formula, case, method, remark, result
"Si0.5Ge0.5(100)-(2×1), with one H on each dimer atom", "etch step (*Ge)(*Si)Ge(OH)2 + H2O(g) → (*Ge)Ge(OH)3 + *SiH (H2O breaking the Ge-Si back bond; once the site has reacted with 1 H2O), at the Ge that starts bonded to O at 1.79, O at 1.80, Si at 2.40 and Ge at 2.44 Å, whose 2.40 Å bond breaks, 1.22 nm² cell", HSE06-D3(BJ)//r2SCAN+rVV10 with a CCSD(T) cluster correction, not checked against measurements; one random arrangement of the alloy, adsorption energy before reaction (negative if bound) -0.44 eV; reaction energy (from the separated reactants to the product) 0.03 eV
"SiO2(101) (α-cristobalite, 4.9 single silanols/nm²)", "reaction O-W(NtBu)2(NMe2)* → O-WH(NtBu)2* + MeN=CH2 (β-hydride elimination; following O-H* + W(NtBu)2(NMe2)2 → O-W(NtBu)2(NMe2)* + HNMe2; the grafted W is bonded to one O of the surface), 1.63 nm² supercell", HSE06-D3(BJ)//r2SCAN+rVV10, not checked against measurements, "reaction energy (to the separated products) 2.25 eV; reaction energy (to the adsorbed products, before desorption) 1.79 eV; desorption energy of the gaseous product 0.46 eV"